First-principles data

| crystal | case | theory | remark | result |
|---|---|---|---|---|
| low-density amorphous InGaZnO$_{4}$ (4.75 g/cm³) | O atom (neighbours In at 2.09 Å (which has 5 O), In at 2.14 Å (5 O), In at 2.22 Å (5 O), In at 2.32 Å (5 O); 2.66 Å from the defect) at an O vacancy (charge +2; the missing O was bonded to 3 In; nearest metals In at 2.3 Å, In at 2.5 Å, In at 2.7 Å, Ga at 3.2 Å and Ga at 3.6 Å), broadening of 1 eV, energy axis shifted so the ZnO peak matches experiment | r²SCAN with a full core hole | not checked against measurements; a learned potential made the glass | O K-edge XANES peak height (absolute cross section, peak 1 of 2) 1.24 Mb; O K-edge absorption cross section at the 2nd of 2 peaks 0.64 Mb |
| amorphous In-Ga-Zn-O (In:Ga:Zn = 5:1:6) | O atom (neighbours In at 2.02 Å (which has 5 O), In at 2.19 Å (6 O), In at 2.20 Å (7 O); 2.93 Å from the defect) at an O vacancy (charge +2; the missing O was bonded to 1 In and 3 Zn; nearest metals Zn at 1.8 Å, Zn at 2.4 Å, Zn at 2.5 Å, Zn at 2.9 Å and In at 3.2 Å), broadening of 1 eV, energy axis shifted so the ZnO peak matches experiment | LAK with a full core hole on r²SCAN geometries | not checked against measurements; a learned potential made the glass | O K-edge XANES peak height (absolute cross section, peak 1 of 3) 0.78 Mb; O K-edge absorption cross section at the 2nd of 3 peaks 0.68 Mb; σ$_{peak}$ (O K-edge XAS, peak 3 of 3) 0.46 Mb |
| am-In$_{2}$O$_{3}$ | O atom (neighbours In at 2.14 Å (which has 6 O), In at 2.21 Å (6 O), In at 2.31 Å (6 O), In at 2.31 Å (6 O)), undefected host, quenched structure no. 3, broadening width 1 eV, energies corrected to reproduce the experimental peak in ZnO | LAK with a full core hole on r²SCAN geometries | not checked against measurements; a learned potential made the glass | O K-edge XANES peak height (absolute cross section, peak 1 of 2) 0.97 Mb; O K-edge absorption cross section at the 2nd of 2 peaks 0.94 Mb |
| amorphous In-Ga-Zn-O (In:Ga:Zn = 1:1:2) | O atom (neighbours Ga at 1.91 Å (which has 5 O), Zn at 1.92 Å (4 O), In at 2.09 Å (6 O), Zn at 2.43 Å (5 O)), undefected host, quenched structure no. 3, broadening width 1 eV, energies corrected to reproduce the experimental peak in ZnO | r²SCAN with half a core hole | not checked against measurements; a learned potential made the glass | O K-edge XANES peak height (absolute cross section, peak 1 of 4) 0.82 Mb; O K-edge absorption cross section at the 2nd of 4 peaks 0.73 Mb; σ$_{peak}$ (O K-edge XAS, peak 3 of 4) 1.15 Mb; O K-edge absorption cross section at the 4th of 4 peaks 0.43 Mb |
| amorphous In-Zn oxide (In:Zn = 1:1) | O atom (neighbours Zn at 1.93 Å (which has 4 O), Zn at 1.97 Å (3 O), In at 2.18 Å (5 O), In at 2.34 Å (5 O); 2.77 Å from the defect) at an O vacancy (charge 0; the missing O was bonded to 2 In and 1 Zn; nearest metals Zn at 1.7 Å, In at 1.7 Å, In at 2.1 Å, In at 3.2 Å and In at 3.4 Å), 1 eV broadening, energy scale calibrated to ZnO's measured peak | r²SCAN with half a core hole | not checked against measurements; a learned potential made the glass | O K-edge XANES peak height (absolute cross section, peak 1 of 3) 0.94 Mb; O K-edge absorption cross section at the 2nd of 3 peaks 1.00 Mb; σ$_{peak}$ (O K-edge XAS, peak 3 of 3) 0.64 Mb |
| amorphous In-Ga-Zn-O (In:Ga:Zn = 1:1:4) | O atom (neighbours Ga at 1.90 Å (which has 4 O), Zn at 1.94 Å (4 O), Zn at 1.98 Å (3 O), Zn at 2.05 Å (3 O); 3.17 Å from the defect) at an O vacancy (charge 0; the missing O was bonded to 4 Zn; nearest metals Zn at 1.5 Å, Zn at 1.8 Å, Zn at 1.9 Å, Zn at 3.2 Å and Zn at 3.3 Å), broadening of 1 eV, energy axis shifted so the ZnO peak matches experiment | LAK with a full core hole on r²SCAN geometries | not checked against measurements; a learned potential made the glass | O K-edge XANES peak height (absolute cross section, peak 1 of 4) 1.04 Mb; O K-edge absorption cross section at the 2nd of 4 peaks 0.84 Mb; σ$_{peak}$ (O K-edge XAS, peak 3 of 4) 0.92 Mb; O K-edge absorption cross section at the 4th of 4 peaks 0.39 Mb |
| am-Ga$_{2}$O$_{3}$ | O atom (neighbours Ga at 1.83 Å (which has 4 O), Ga at 1.87 Å (5 O), Ga at 2.19 Å (5 O)), undefected host, quenched structure no. 3, broadening width 1 eV, energies corrected to reproduce the experimental peak in ZnO | r²SCAN with a full core hole | not checked against measurements; a learned potential made the glass | O K-edge XANES peak height (absolute cross section, peak 1 of 6) 1.04 Mb; O K-edge absorption cross section at the 2nd of 6 peaks 0.71 Mb; σ$_{peak}$ (O K-edge XAS, peak 3 of 6) 0.65 Mb; O K-edge absorption cross section at the 4th of 6 peaks 0.50 Mb; O K-edge absorption cross section at the 5th of 6 peaks 0.45 Mb; O K-edge absorption cross section at the 6th of 6 peaks 0.47 Mb |
| non-crystalline In-Ga oxide of metal composition In:Ga = 3:1 | O atom (neighbours Ga at 1.86 Å (which has 4 O), Ga at 1.90 Å (4 O), In at 2.14 Å (6 O)), undefected host, quenched structure no. 1, broadening width 1 eV, energies corrected to reproduce the experimental peak in ZnO | r²SCAN with a full core hole | not checked against measurements; a learned potential made the glass | O K-edge XANES peak height (absolute cross section, peak 1 of 3) 1.27 Mb; O K-edge absorption cross section at the 2nd of 3 peaks 0.75 Mb; σ$_{peak}$ (O K-edge XAS, peak 3 of 3) 0.31 Mb |
| amorphous In-Ga-Zn oxide (In:Ga:Zn = 10:1:1) | O atom (neighbours Zn at 2.04 Å (which has 5 O), In at 2.08 Å (5 O), In at 2.09 Å (6 O)), defect-free, quenched sample 3, rearranged to a lower form, 1 eV broadening, energy scale calibrated to ZnO's measured peak | r²SCAN with half a core hole | not checked against measurements; a learned potential made the glass | O K-edge XANES peak height (absolute cross section, peak 1 of 4) 0.69 Mb; O K-edge absorption cross section at the 2nd of 4 peaks 0.92 Mb; σ$_{peak}$ (O K-edge XAS, peak 3 of 4) 0.89 Mb; O K-edge absorption cross section at the 4th of 4 peaks 0.76 Mb |
| amorphous In-Ga-Zn-O (In:Ga:Zn = 3:1:1) | O atom (neighbours Ga at 1.87 Å (which has 4 O), In at 2.13 Å (5 O), In at 2.16 Å (5 O)), undefected host, quenched structure no. 4, broadening width 1 eV, energies corrected to reproduce the experimental peak in ZnO | r²SCAN with half a core hole | not checked against measurements; a learned potential made the glass | O K-edge XANES peak height (absolute cross section, peak 1 of 4) 1.09 Mb; O K-edge absorption cross section at the 2nd of 4 peaks 1.09 Mb; σ$_{peak}$ (O K-edge XAS, peak 3 of 4) 0.63 Mb; O K-edge absorption cross section at the 4th of 4 peaks 0.52 Mb |
| amorphous In-Ga-Zn-O (In:Ga:Zn = 4:1:1) | O atom (neighbours In at 2.12 Å (which has 5 O), In at 2.15 Å (5 O), In at 2.17 Å (5 O), In at 2.20 Å (5 O)), undefected host, quenched structure no. 1, broadening width 1 eV, energies corrected to reproduce the experimental peak in ZnO | r²SCAN with a full core hole | not checked against measurements; a learned potential made the glass | O K-edge XANES peak height (absolute cross section, peak 1 of 3) 1.14 Mb; O K-edge absorption cross section at the 2nd of 3 peaks 0.85 Mb; σ$_{peak}$ (O K-edge XAS, peak 3 of 3) 0.34 Mb |
| amorphous In-Ga-Zn-O (In:Ga:Zn = 2:1:2) | O atom (neighbours Ga at 1.87 Å (which has 4 O), Zn at 1.94 Å (4 O), Zn at 2.06 Å (4 O), Zn at 2.09 Å (4 O)), defect-free, quenched sample 4, rearranged to a lower-energy structure, broadened by 1 eV, energy axis aligned to the experimental ZnO peak | r²SCAN with half a core hole | not checked against measurements; a learned potential made the glass | O K-edge XANES peak height (absolute cross section, peak 1 of 2) 1.38 Mb; O K-edge absorption cross section at the 2nd of 2 peaks 0.65 Mb |